First-principles data

Task: estimate the rev-vdW-DF2 result for atomic Cl adsorbed on Si-terminated, (111)-oriented C54-TiSi2 precovered with 13.2 × 10¹⁴ Si atoms/cm² (surface cell area 1.36 nm²) (remark: the surface itself rearranges; an adsorbed state may be short-lived; the search may have missed a lower arrangement of the layer).
Answer: d_min(Cl–Si), adsorbate Cl to surface Si 2.10 angstrom